Computed values

| Crystal | Space group | System | Theory | Remark | Result |
|---|---|---|---|---|---|
| clean Au(111) | - | ordered monolayer of the alcohol C8H18O (R-OH → RO* + ½ H2, R = octyl), areal density 5.49 nm⁻², 2-molecule supercell | rev-vdW-DF2 | without the herringbone reconstruction | number of gauche bonds in the tails 0 per cell; mean number of bonds to the surface 2 per molecule; mean bond length from the molecule's O to the surface's Au 2.27 Å |
| aqueous-phase reaction between CH$_3$C(O)OOH and SiF$_3$(AsH$_2$) forming CH$_3$COOH and SiF$_3$(OAsH$_2$) | - | purely implicit solvation in pure water, undissociated molecules at 1 M | PBE0-D3(BJ)/SMD//B3LYP-D4 | checked against only a few measurements | Gibbs energy of reaction at 25 °C -372.1 kJ/mol |
| the reaction SiCl4* → SiCl3* + Cl* on Si-terminated Mo3Si(110) precovered with 8.9 C per nm² | - | 1.35 nm² cell | r2SCAN+rVV10//rev-vdW-DF2 | not checked against measurements; the surface itself rearranges; an adsorbed state may be short-lived; may include a further rebuilding of the surface | reaction energy (each species adsorbed separately) -1.21 eV |
| reaction of F⁻ and NH$_4$⁺ with GeH(GeH$_3$)(OH)-GeH$_3$ in water breaking the Ge-Ge bond (cluster model of Ge) | - | explicit solvation by 3 extra waters, 1 molar etchant in preassociated form, direct channel, not via an adduct | ωB97M-V/SMD//B3LYP-D4 | this method missed its lab check; the change with temperature is unreliable; ωB97M-V's barriers for Ge and SiGe are far above those from measured etch rates | Gibbs energy barrier at 80 °C (largest rise from the reactants or any minimum reached first) 133.9 kJ/mol; log10 of the Eyring rate per bond in s⁻¹ (80 °C, 1 mol/L of preassociated etchant) -6.9 |
| amorphous InGaZnO_x (In/Ga/Zn molar ratio 1/1/2) | - | O atom (bonded to 2 Ga and 1 Zn; 2.43 Å from the defect) at interstitial H (charge -1; as H on metal; nearest metals Zn at 1.6 Å, Ga at 1.7 Å, Ga at 3.5 Å, In at 3.5 Å and In at 3.6 Å) | HSE06 on r2SCAN geometries | such values missed their lab check; a learned potential made the glass; usually not the lowest form at this charge | quadrupole coupling C_Q of ¹⁷O 5.68 MHz |
| self-supporting (100)-cut sheet of tetragonal anatase (I41/amd) TiO$_2$ made up of 8 layers of cations | - | 4 adsorbed NH$_3$ per face in a 2×1 cell (72 Å²) | r2SCAN+rVV10 | the same calculation in HSE06 missed its lab check; sensitive to the arrangement of H; the k-mesh can miss a band edge | ionisation energy (from the bulk band edge, mean of both faces) 4.87 eV |
| a-GaZnO (Ga:Zn = 1:1) | - | O atom (bonded to 1 Ga and 2 Zn; 2.79 Å from the defect) at an O vacancy holding one H (charge -1; as H on metal; the missing O was bonded to 2 Ga and 2 Zn; nearest metals Ga at 1.7 Å, Zn at 2.1 Å, Ga at 2.3 Å, Zn at 2.4 Å and Zn at 2.8 Å) | HSE06 on r2SCAN geometries | such values missed their lab check; a learned potential made the glass; it may ionize in a larger cell; metals trap two of the electrons | quadrupole coupling C_Q of ¹⁷O 5.22 MHz |
| monoclinic HfO2 | P21/c | Sn on Hf's site next to Sr on Hf's site, charge -1, spin 1/2, about C1 symmetry, nucleus: Sr with 7 O at 2.27 to 2.52 Å, part of the defect, 4.45 Å from the atom with the most spin | HSE06 hybrid DFT | this charge is never the stable one | net spin on the atom (in its Voronoi cell) 0.012 electrons; net s spin on the atom (in its PAW sphere) 0.005 electrons; net p spin on the atom (in its PAW sphere) 0.006 electrons; net d spin on the atom (in its PAW sphere) 0.006 electrons; net f spin on the atom (in its PAW sphere) 0.001 electrons |
| reaction of Zr(N(CH$_3$)$_2$)4 with Si$_2$H$_6$ in the gas phase to give ZrH(N(CH$_3$)$_2$)3 and CH$_3$N(CH$_3$)SiH$_2$SiH$_3$ | - | - | PBE0-D3(BJ)//ωB97X-D3(BJ) | not checked against measurements | reaction enthalpy at 298 K 55.7 kJ/mol |
| OH/H-terminated Si$_{0.5}$Ge$_{0.5}$(100) (OH on Si and H on Ge of each dimer, alternating sides along the row) | - | surface Ge atom (bonded to H and 3 Ge; 2.8 Å below the adsorbate-free surface's top heavy atom) beside reacted F2 (split into 2 × F (on Si)), adsorbed at a surface density of 0.82 × 10¹⁴ per cm² | r2SCAN ΔSCF on r2SCAN+rVV10 geometries | one random arrangement of the alloy; a 3p hole stands in for the 3d one; other products may be lower | core-level Ge 3d5/2 binding energy (from the vacuum level of the adsorbate-free surface, calibrated to one measured line) 33.24 eV; core-level Ge 3d5/2 binding-energy shift (relative to the substrate's own line) -0.07 eV; initial-state part of the Ge 3d5/2 shift (relative to the substrate's own line) -0.23 eV; final-state (screening) part of the Ge 3d5/2 shift (relative to the substrate's own line) 0.16 eV |
| amorphous In-Ga-Zn oxide (In:Ga:Zn = 1:4:1) | - | O atom (bonded to 3 Ga and 1 Zn; 3.58 Å from the defect) at interstitial H (charge +1; as a hydroxyl; nearest metals Zn at 2.5 Å, Ga at 2.5 Å, Ga at 2.6 Å, Zn at 2.6 Å and Ga at 2.7 Å) | HSE06 on r2SCAN geometries | such values missed their lab check; a learned potential made the glass | quadrupole coupling C_Q of ¹⁷O -2.69 MHz |
| gaseous NbCl5(thf)⁺ | - | doublet, cation of: pentachloro(tetrahydrofuran)niobium | ωB97X-D3(BJ) | - | shortest Nb-Cl distance (center to ligand) 2.218 Å; longest Nb-Cl distance (center to ligand) 2.456 Å; Nb-O distance 2.174 Å; smallest Cl-Nb-Cl angle 62 degrees; largest Cl-Nb-Cl angle 155 degrees; smallest Cl-Nb-O angle 82 degrees |
| w-aluminum nitride | - | W-on-Al substitution (WAl), charge 0, spin 3/2, about Cs symmetry, nucleus: N with 3 Al at 1.86 to 1.88 Å and 1 W at 2.18 Å, 2.18 Å from the atom with the most spin | r2SCAN on HSE06 geometries | the ground state is unsure; in a test radical the isotropic part was over 25% off the all-electron value | isotropic ¹⁴N hyperfine coupling a 10.4 MHz; axial ¹⁴N hyperfine coupling b (A∥ = a + 2b) 0.69 MHz |
| surface reaction HCHO_ads → CH$_2$_ads + O_ads on single-crystal Rh(100) | - | - | r2SCAN+rVV10//rev-vdW-DF2 | the same calculation in rev-vdW-DF2 missed its lab check | activation barrier from the adsorbed reactant 1.11 eV; energy of the transition state relative to the gas-phase reactant -0.74 eV |
| vacancy-compensated Ca-doped ZrO$_2$ in the antipolar Pbca structure, 6.25% Ca on cation sites, 3.12% V_O on O sites | - | lattice-matched to the polar phase's (111) plane under +2% biaxial strain, own minimum-energy orientation, cation disorder from a single Zr$_{30}$Ca$_2$O$_{62}$ SQS | r2SCAN+rVV10 | - | mean Bader charge of Ca 1.60 e; mean Bader charge of Zr 2.68 e; mean Bader charge of O -1.35 e |
| MgZnO$_2$:Si (space group Pmc2₁) with Si substituting 12.5% of Mg, [Si_Mg] = 2.6×10²¹ cm⁻³ | - | ordered-alloy model without spin-orbit coupling, periodic arrangement of neutral dopant atoms, undoped bulk r2SCAN cell dimensions | LAK on r2SCAN geometries | the same calculation in HSE06 missed its lab check | rise of the absorption edge (undoped host with as many electrons in rigid bands) 2.204 eV; optical effective mass (undoped host with as many electrons in rigid bands) 0.742 m_e; unscreened plasma energy (undoped host with as many electrons in rigid bands) 3.14 eV |
| free-standing 1H-MoS$_2$ monolayer with one top-face S monovacancy and a single O atom on the sheet | - | where it lands from below | r2SCAN+rVV10 | - | height above the sheet's mid-plane -2.94 Å; Bader charge of O -1.18 e; magnetic moment in the PAW sphere of O 0.00 μB; shortest distance from the guest O to the sheet's S 1.47 Å; largest displacement of an atom of the sheet 0.16 Å; net spin moment 0.00 μB |
| bare Al(111) | - | band of the rock of CH3 bonded to N (the 3rd highest in wavenumber of 4 such; 2 modes per cell) at the reacting site after the step SiMe3(NMe2) → SiMe3* + NMe2*, 1.1 nm² cell | r2SCAN+rVV10 | such values missed their lab check in r2SCAN+rVV10; the product may have lower forms | harmonic wavenumber of the band's lowest mode 1066 cm-1; harmonic wavenumber of the band's highest mode 1095 cm-1 |
| tungsten carbide | P$\bar{6}$m2 | Ir diffusion by exchange with a vacancy, occupying the C lattice site, associated with a missing C atom | r2SCAN meta-GGA | - | Bader charge of Ir (at the transition state) -1.27 e; magnetic moment of Ir (at the transition state) 0 μB; relaxation volume (at the transition state) 16.8 Å³; shortest Ir-C distance (at the transition state) 2.19 Å; shortest Ir-W distance (at the transition state) 2.29 Å |
| step NH$_3$* → NH$_2$* + H* on hfac-precovered Ir(111) (1.9 hfac/nm²) | - | 1.61 nm² cell, hfac: hexafluoroacetylacetonate | harmonic transition-state theory on optB88-vdW//rev-vdW-DF2 | the same calculation in rev-vdW-DF2 missed its lab check on clean surfaces' barriers | log10 of the forward rate constant in s⁻¹ (200 °C) -1.7; log10 of the forward rate constant in s⁻¹ (300 °C) 0.9; log10 of the forward rate constant in s⁻¹ (400 °C) 2.7 |
| reaction Ti(NH3)CpCl3* → Ti(HCl)(NH2)CpCl2* on N/Ti-terminated TiN(100) | - | - | RPBE//rev-vdW-DF2 | this method puts whole depositions too far uphill | reaction energy (each species adsorbed separately) 1.54 eV |
| hydroxylated α-Al$_2$O$_3$(0001) (15.3 bridging OH/nm²) | - | band of the antisymmetric C-H stretch of CH2 bonded to two C (one mode per cell) at the reacting site after the step Ru(chd)(CO)3 → Ru(chd)(CO)2* + CO (chd = 1,3-cyclohexadiene), 1.4 nm² supercell | r2SCAN+rVV10 | not checked against measurements; the product may have lower forms | infrared intensity (per cell, field normal to the surface) 0.1 km/mol |
| Ag_Pd point defect in a free-standing Cairo-pentagonal PdS$_2$ monolayer | - | - | dielectric-dependent range-separated hybrid r2SCAN | such values missed their lab check | transition level above valence band (+1/0) 0.56 eV; transition level below conduction band (+1/0) 2.20 eV; transition level relative to the vacuum level (+1/0) -5.97 eV; transition level above valence band (0/-1) 2.10 eV; transition level below conduction band (0/-1) 0.66 eV; transition level relative to the vacuum level (0/-1) -4.43 eV |
| α-quartz SiO2(0001) with 9.7 F per nm² | - | etch step (*O)SiF3 + *Si-F → *O-*Si + SiF4(g) (SiF4 leaving, with a neighbour's F; once the site has reacted with 1 HF), 1.44 nm² cell | RPBE//r2SCAN+rVV10 | not checked against measurements | reaction energy (to the adsorbed products, before desorption) 1.79 eV |